| formula | symmetry | expt. | functional | remark | calculated band gap [eV] |
|---|---|---|---|---|---|
| CeKLiSe3 | P21/m | - | hybrid DFT (HSE06) | - | 1.8 |
| Dy2S3 | Pnma | band gap = 1.77 eV (orthorhombic) | hybrid DFT (HSE06) | 4f levels left out | 1.3 |
| CuIrZr4 | P4/mmm | - | DFT (r2SCAN) | - | 0.0 |
| Ba2Be2O6U | R-3m | - | hybrid DFT (HSE06) | - | 2.7 |
| F22O2SnZr6 | P63mc | - | DFT (r2SCAN) | - | 5.2 |
| MnO4Se | Cmcm | - | GW (G0W0@r²SCAN) | - | 4.1 |
| K2NaPaTe4 | P2/m | - | hybrid DFT (HSE06) | - | 1.7 |
| CuF6Pd2 | C2/c | - | hybrid DFT (HSE06) | - | 2.8 |